DFT results

Li2AgVS3Se (Cm) by hybrid DFT (HSE06) => energy at which optical absorption first reaches 10 per micrometre 2.795 eV, R at 589 nm 16.22 %, RI at 589 nm 2.349, extinction coefficient at 589 nm 0.000, RI at 193 nm 1.466, extinction coefficient at 193 nm 1.148
CdAl₄As₂P₂S (No. 6) by DFT (r2SCAN) => energy at which optical absorption first reaches 10 per micrometre 3.412 eV, R at 589 nm 24.95 %, RI at 589 nm 2.996, extinction coefficient at 589 nm 0.001, RI at 193 nm 1.689, extinction coefficient at 193 nm 2.561
LuNbO4 (I41/amd) by DFT-PBEsol => energy at which optical absorption first reaches 10 per micrometre 4.850 eV, R at 589 nm 14.69 %, RI at 589 nm 2.243, extinction coefficient at 589 nm 0.000, RI at 193 nm 2.408, extinction coefficient at 193 nm 1.348
CsRb₂Na₁₅As₆ (No. 157) by DFT (r2SCAN) => energy at which optical absorption first reaches 10 per micrometre 1.750 eV, R at 589 nm 30.67 %, RI at 589 nm 3.154, extinction coefficient at 589 nm 0.971, RI at 193 nm 0.774, extinction coefficient at 193 nm 1.327
HfSSe (No. 11) by rev-vdW-DF2 => energy at which optical absorption first reaches 10 per micrometre 1.591 eV, R at 589 nm 45.05 %, RI at 589 nm 3.974, extinction coefficient at 589 nm 2.046, RI at 193 nm 2.125, extinction coefficient at 193 nm 2.058
MgAs₂P₂ (No. 14) by DFT (r2SCAN) => energy at which optical absorption first reaches 10 per micrometre 2.120 eV, R at 589 nm 33.99 %, RI at 589 nm 3.736, extinction coefficient at 589 nm 0.459, RI at 193 nm 1.876, extinction coefficient at 193 nm 2.635
Ag₂ZnZrSe₄ (No. 42) by MN15 => energy at which optical absorption first reaches 10 per micrometre 4.324 eV, R at 589 nm 19.55 %, RI at 589 nm 2.585, extinction coefficient at 589 nm 0.000, RI at 193 nm 2.125, extinction coefficient at 193 nm 2.041
triclinic CaGe₂O₅ by DFT-PBEsol => energy at which optical absorption first reaches 10 per micrometre 4.359 eV, R at 589 nm 11.89 %, RI at 589 nm 2.052, extinction coefficient at 589 nm 0.000, RI at 193 nm 2.332, extinction coefficient at 193 nm 0.595
BeO (No. 136), Ge atom occupying a Be lattice site (GeBe), 1/16 substitution by SOGGA11 => energy at which optical absorption first reaches 10 per micrometre 3.615 eV, R at 589 nm 9.464 %, RI at 589 nm 1.889, extinction coefficient at 589 nm 0.000, RI at 193 nm 2.019, extinction coefficient at 193 nm 0.032
Na₆S₂O₉ (No. 139), Se atom occupying an O lattice site (SeO) (6-fold site), 1/18 substitution by DFT-PBEsol => energy at which optical absorption first reaches 10 per micrometre 4.959 eV, R at 589 nm 6.418 %, RI at 589 nm 1.679, extinction coefficient at 589 nm 0.000, RI at 193 nm 1.785, extinction coefficient at 193 nm 0.247
Ag₂CdGeS₄ (No. 31) by DFT-PBEsol => energy at which optical absorption first reaches 10 per micrometre 2.247 eV, R at 589 nm 26.22 %, RI at 589 nm 3.047, extinction coefficient at 589 nm 0.378, RI at 193 nm 2.186, extinction coefficient at 193 nm 1.746
Zn₄SSe₃ (No. 8) by GW (G₀W₀@PBE) => energy at which optical absorption first reaches 10 per micrometre 3.826 eV, R at 589 nm 20.31 %, RI at 589 nm 2.641, extinction coefficient at 589 nm 0.000, RI at 193 nm 3.625, extinction coefficient at 193 nm 1.754
ZnCd7SeTe7 (Pmm2) by hybrid DFT (HSE06) => energy at which optical absorption first reaches 10 per micrometre 2.811 eV, R at 589 nm 24.06 %, RI at 589 nm 2.905, RI at 193 nm 2.042
Sc₄SiGe₃O₁₄ (No. 166) by r2SCAN0 => energy at which optical absorption first reaches 10 per micrometre 7.402 eV, R at 589 nm 9.781 %, RI at 589 nm 1.910, extinction coefficient at 589 nm 0.000, RI at 193 nm 2.251, extinction coefficient at 193 nm 0.000
PbSi₂C₃ (No. 156) by v2-sregTM => energy at which optical absorption first reaches 10 per micrometre 2.558 eV, R at 589 nm 29.79 %, RI at 589 nm 3.395, extinction coefficient at 589 nm 0.160, RI at 193 nm 2.711, extinction coefficient at 193 nm 2.837
HfZr₃O₈ (No. 6) by DFT (r2SCAN) => energy at which optical absorption first reaches 10 per micrometre 5.159 eV, R at 589 nm 17.17 %, RI at 589 nm 2.415, extinction coefficient at 589 nm 0.000, RI at 193 nm 3.238, extinction coefficient at 193 nm 1.005
Ba₂Sr₂CuAgSb₂ (No. 115) by revPBE0 => energy at which optical absorption first reaches 10 per micrometre 1.505 eV, R at 589 nm 77.85 %, RI at 589 nm 1.260, extinction coefficient at 589 nm 4.200, RI at 193 nm 1.326, extinction coefficient at 193 nm 1.994
Zn3P2O8 (P-1) by DFT (r2SCAN) => energy at which optical absorption first reaches 10 per micrometre 6.120 eV, R at 589 nm 7.366 %, RI at 589 nm 1.745, extinction coefficient at 589 nm 0.000, RI at 193 nm 2.068, extinction coefficient at 193 nm 0.205
ZnO (Pm-3n) by DFT-PBEsol => energy at which optical absorption first reaches 10 per micrometre 2.957 eV, R at 589 nm 11.44 %, RI at 589 nm 1.961, extinction coefficient at 589 nm 0.301, RI at 193 nm 1.891, extinction coefficient at 193 nm 0.414 [observed: ZnO (P63mc): refractive index = 2.1 (at 525 nm, approximate, for 500-550 nm)]
PbNb₂V₂O₁₁ (No. 166) by DFT (r2SCAN) => energy at which optical absorption first reaches 10 per micrometre 3.330 eV, R at 589 nm 17.68 %, RI at 589 nm 2.451, extinction coefficient at 589 nm 0.000, RI at 193 nm 1.898, extinction coefficient at 193 nm 1.307
Na₅CuAs₂ (No. 12) by hybrid DFT (HSE06) => energy at which optical absorption first reaches 10 per micrometre 2.231 eV, R at 589 nm 30.33 %, RI at 589 nm 3.433, extinction coefficient at 589 nm 0.243, RI at 193 nm 1.123, extinction coefficient at 193 nm 1.896
In₂S₃ (No. 9) by hybrid DFT (HSE06) => energy at which optical absorption first reaches 10 per micrometre 3.863 eV, R at 589 nm 16.48 %, RI at 589 nm 2.367, extinction coefficient at 589 nm 0.000, RI at 193 nm 2.598, extinction coefficient at 193 nm 1.544 [observed: In2S3 (γ, P-3m1): refractive index = 2.84 (300 K, Sb-doped)]
VS₂H (No. 160) by r2SCAN+rVV10 => energy at which optical absorption first reaches 10 per micrometre 2.205 eV, R at 589 nm 45.25 %, RI at 589 nm 5.107, extinction coefficient at 589 nm 0.118, RI at 193 nm 1.056, extinction coefficient at 193 nm 2.270
BiSbOS₂ (No. 36) by hybrid DFT (HSE06) => energy at which optical absorption first reaches 10 per micrometre 2.562 eV, R at 589 nm 31.93 %, RI at 589 nm 3.593, extinction coefficient at 589 nm 0.134, RI at 193 nm 1.498, extinction coefficient at 193 nm 2.258